Simulation summary

linear response in r2SCAN predicts that TiGaAl2 (space group P4/mmm) (spin-orbit: if heavy) has a r2SCAN e-ph coupling parameter λ (incl. SOC correction, if any) of 0.42.
r2SCAN+rVV10 predicts that NaSn4Se5 (space group I4/m) has an orientationally averaged coefficient of linear thermal expansion α_L at room temperature from fully quasiharmonic r²SCAN calculations of 41.5 10⁻⁶/K, a proportion of the positive part of the thermal expansion coefficient α at room temperature cancelled by phonons with Grüneisen parameter γ < 0, from the r2SCAN functional of 0.00 % and a Young's modulus times the square of the dispersion-corrected r2SCAN mean linear thermal expansion coefficient at room temperature of 47.1 J/(m³ K²).
r²SCAN predicts that GeS2 (space group I-42d) has a crystal density of 3.13 g/cc, an E_hull (compound itself excluded from the hull) of 7 meV/atom and a cohesive energy of the solid of 3.66 eV per atom. Experimentally, GeS2 (phase not stated) has a density of 2.94 g/cm³ (287 K) and a cohesive energy of 3.63 eV per atom (heats of formation).
r2SCAN+rVV10 predicts that Sr4SiP4 (space group P-43n) has an E_form of -1.23 eV per atom.
Boltzmann equation in the hybrid HSE06, with Mg's mass set to 112.4 predicts that chalcopyrite MgGeAs2 (temperature: 300, mass of: Mg, mass: 112.4) has an average lattice thermal conductivity at room temperature from the Boltzmann transport equation (HSE06, mass of one element changed) of 10.30 W/m-K, a largest principal value of the HSE06 BTE lattice thermal conductivity tensor at room temperature after mass substitution on one element of 10.54 W/m-K, a HSE06 Boltzmann-transport lattice thermal conductivity κ_l along the poorest-conducting direction at room temperature after mass substitution on one element of 10.17 W/m-K, a HSE06 BTE anisotropy factor of κ_lat (max/min over directions) at room temperature with the mass of one atomic species changed of 1.04, an average κ_L without isotope scattering at room temperature (HSE06 BTE, one element's mass modified) of 10.67 W/m-K and a mean relative phonon linewidth at room temperature (BTE, HSE06, one element's mass changed) of 0.82 %.
derived from AMSET without the carriers' screening of phonons (r2SCAN's bands fitted to HSE06's, with spin-orbit coupling), and from the phonons' Boltzmann equation (r2SCAN) gives MgGeP2 (space group I-42d) a maximum p-type thermoelectric figure of merit at 900 K (κ_L scaled from 300 K) of 0.252.
phonons at Γ and the response to a field (r2SCAN+rVV10) gives CdSiP2 (space group I-42d) (temperature: 600, carriers: holes, doping: 19) an AMSET input static dielectric constant ε_0 of 12.0 and an effective polar optical phonon energy of 40 meV.
r2SCAN+rVV10 gives Ca3Ni2Sn7 (space group Cmmm) (wavelength: 2000, thickness: 10) a b* value of -6, a metric chroma (C*) of 7, a flat-surface solar absorptance of 38 %, a light transmittance τ_v of a layer of thickness 10 nm under daylight illumination of 27 %, a hyperbolic bandwidth of 0.00 eV and a polarised reflectance contrast ΔR at 2000 nm of 14 points.
r²SCAN predicts that spinel CuCo2S4 (wavelength: 248, thickness: 10) has a smallest principal plasma frequency ħω_p of 2.53 eV, an intermediate principal plasma energy normalized to the largest of 1, an energy width ΔE of the transparent range above the lowest plasmon resonance of 0.00 eV, a reflectivity R(λ = 248 nm) of 19 %, a −ε_1/ε_2 at 248 nm of 0.00 and a color coordinate L* of 74.
r²SCAN gives Sc2Rh3Au3 (space group P4mm) an ω_max(Γ) without LO-TO splitting of 250 1/cm, a lowest optical phonon frequency of 80 1/cm and an in-phase vibration frequency of Sc and its periodic replicas of 205.7 1/cm.
r²SCAN predicts that a (100) slab of Sc2Ti2O7 (space group Fd-3m) (remark: perhaps lowered by a distortion) has an E_surf of 1.25 J m-2.
r²SCAN predicts that a (001) slab of Ag2HgGeTe3S (space group Cm) (remark: may be polar) has an E_surf of 0.54 J m-2.
AMSET without the carriers' screening of phonons (r2SCAN's bands fitted to HSE06's, with spin-orbit coupling) predicts that Cd2TeSe (space group P-4m2) has an AMSET hole drift mobility at T = 600 K of 18 cm2/V·s, a peak thermoelectric power factor (PF) for holes calculated with AMSET at 600 K of 9.1 μW/(cm K²), an AMSET thermopower at 600 K for 10¹⁹ cm⁻³ hole doping of 369 μV/K, a dimensionless figure of merit at 600 K, optimized over hole concentration, for an assumed phonon thermal conductivity of 0.38, an AMSET hole mobility along the second-best axis at 600 K of 19 cm2/V·s and a polar optical phonon scattering rate of holes in the pure crystal at 600 K of 144.6 per ps.
B3LYP predicts that Ti2GeO6 (space group P-31m) has a calculated smallest direct gap of 3.81 eV, a calculated fundamental gap including spin–orbit effects of 3.08 eV, a crystal density of 4.92 g/cc and an E_hull (compound itself excluded from the hull) of 194 meV/atom.
r2SCAN+rVV10 predicts that GdGaCl (space group P-3m1) (remark: without scattering by electrons or spins) has a lattice thermal conductivity κ_a at room temperature from r2SCAN BTE calculations of 9.10 W/m-K, a lattice thermal conductivity along the b axis at room temperature (BTE, r2SCAN) of 9.10 W/m-K, a lattice thermal conductivity along [001] at room temperature obtained by solving the BTE with r2SCAN force constants of 0.91 W/m-K, an isotope-pure κ_ph at room temperature, averaged over directions (BTE, r2SCAN) of 6.49 W/m-K and a LTC in the direction of easiest heat flow at room temperature from the phonon Boltzmann equation at the r2SCAN level of 9.10 W/m-K.
r²SCAN gives ScTi2N3 (space group P-3m1) a V/N of 10.1 Å^3/atom.